Simulation summary

Task: estimate the PET-OMat-S (machine-learned potential) result for Pd₄RuSc₅ (#123).
Answer: single-crystal elastic constant C44 45.67 GPa, Poisson's ratio νH in the Hill approximation 0.339, aggregate compressional wave velocity VP 4.910 km/s, aggregate shear-wave velocity VS 2.423 km/s and Debye temperature ΘD from the average sound velocity 309.7 K